{"formula": "Mo Σ7(123) GB + S_i (site 1) + C_i (site 3) + S_Mo (tight site)", "xc": "r2SCAN", "segregation energy per defect [eV]": -1.97, "excess volume [Å]": 1.62, "specific resistance [fΩ m²]": 1.621}
{"formula": "a Σ9(114) grain boundary in W with H in hole 1 and C in hole 3", "xc": "PET-MAD (a learned potential)", "segregation energy per defect [eV]": -1.74, "excess volume [Å]": 0.506}
{"formula": "Ru (10-13) GB with C_i (site 1) + S_Ru (loose site)", "xc": "r²SCAN (VASP, on a learned potential's structure, coarse mesh)", "segregation energy per defect [eV]": -1.12, "boundary energy [J/m²]": -0.717}
{"formula": "Ru (10-15) GB structure 2 with O_i (site 2) + O_Ru (loose site) + O_Ru (tight site)", "xc": "PET-MAD (a learned potential)", "segregation energy per defect [eV]": -1.52, "boundary energy [J/m²]": -0.478, "excess volume [Å]": 1.24}